Simulation summary

MgNi2As2 (C2/m, #12) by r²SCAN -> mean atoms-in-molecules (AIM) charge on Mg 1.63 e, mean atoms-in-molecules (AIM) charge on Ni -0.22 e, mean atoms-in-molecules (AIM) charge on As -0.60 e
DyRhGe (Pnma, #62) by r²SCAN -> closest Rh–Ge contact distance 2.54 Å, closest Dy–Rh contact distance 2.98 Å
ScNi2Sb (P63/mmc, #194) by r²SCAN -> interband imaginary permittivity ε″ at 3 eV 15, interband imaginary permittivity ε″ at 5 eV 11
SrUI6 (C2/c) by r²SCAN+rVV10 -> energy above hull (E_hull) 0.0 meV per atom, cohesive energy of the solid 3.47 eV per atom, density 4.91 g/cm³, formation energy with SOC -1.377 eV per atom
La2(HPO3)3·2H2O (P-1, #2) by r²SCAN -> stiffness matrix element C24 -3.1 GPa, stiffness matrix element C25 2.9 GPa, stiffness matrix element C26 -7.1 GPa, stiffness matrix element C34 3.3 GPa, stiffness matrix element C35 -6.0 GPa, stiffness matrix element C36 0.0 GPa
ScNpO4 (Cmmm) by r²SCAN -> m*_DOS (electrons) 21 m_0, effective density of states at the conduction band edge at 300 K 2.5e+21 cm⁻³, energy distance to the next-lowest conduction band with the same spin orientation 0.06 eV, effective hole mass 12 m_0, density of states effective mass of holes 23 m_0, valence band effective density of states Nv at 300 K 2.8e+21 cm⁻³
MgAl4O7 (C2/c, #15) by r²SCAN -> bulk-to-shear modulus ratio 2.37, longitudinal sound velocity vL 8.56 km s⁻¹, transverse sound velocity 4.45 km s⁻¹, average speed of sound 4.98 km s⁻¹, characteristic Debye temperature Θ 661 K, minimum lattice contribution to the thermal conductivity 1.9 W/mK
Y4AlSb (F-43m, #216) by r²SCAN -> Y 4d PDOS at EF (states/eV/Y atom) 0.56, Al 3p PDOS at EF (states/eV/Al atom) 0.26, Sb 5s PDOS at EF (states/eV/Sb atom) 0.005, Sb 5p PDOS at EF (states/eV/Sb atom) 0.054
Ti2Ni2IrPdAl2 (P-4m2, #115) by r²SCAN -> magnitude of the Ni spin magnetic moment with spin-orbit coupling 0.45 Bohr magnetons
KPaVO4 (Imma) by r²SCAN+U shifted to the HSE06 gap -> computed E_onset − Eg 0.06 eV, photon energy hν at the 10 per micron onset of direct absorption 2.85 eV, direct optical absorption coefficient α at λ = 589 nm 0.00 per μm, maximum theoretical PV efficiency for a 0.5-micrometer-thick absorber (direct absorption only) 8.3 %
BaGa2Sn (Pnma), 119Sn Mössbauer spectrum by r²SCAN -> isomeric shift of Sn referred to CaSnO3 or SnO2 2.20 mm/s, Sn quadrupole splitting -0.93 mm/s, principal EFG component Vzz at the Sn site 10.5 ×10²¹ V/m², Sn quadrupolar asymmetry parameter ηQ 0.66
Cs2Rb4Be2O5 (C2/m, #12) by r²SCAN -> hole eff. mass (b direction) 12 m_0, hole effective mass at 12° from [101] 13 m_0, hole effective mass at 14° from [10−1] 20 m_0